Simulation summary

We ran DFT-HSE06 on orthorhombic CrZrHf2N4 (space group Pmmm) and found that its bulk modulus B0 is 250 GPa.
When orthorhombic Al5NiPdSr (space group Imm2) is calculated with PET-OMat-S (machine-learned potential), the bulk modulus B0 is 74 GPa.
When tetragonal CdCu2SiS4 (space group I-42m) is calculated with DFT-PBEsol, the bulk modulus B0 is 86 GPa.
We ran DFT-r2SCAN on SnGe7C2 (space group I-4m2) and found that its bulk modulus B0 is 86 GPa.
We ran SevenNet-0 (machine-learned potential) on tetragonal Cu2ZrSi2 (space group I4/mmm) and found that its bulk modulus B0 is 134 GPa.
When rhombohedral Ba3SiGe2O9 (space group R-3m) is calculated with DFT-PBEsol, the bulk modulus B0 is 130 GPa.
When LaAg8Zn4 (space group I4/mmm) is calculated with DFT-PBEsol, the bulk modulus B0 is 103 GPa.
When monoclinic NiPtSi2 (space group P21/m) is calculated with DFT-PBEsol, the bulk modulus B0 is 193 GPa.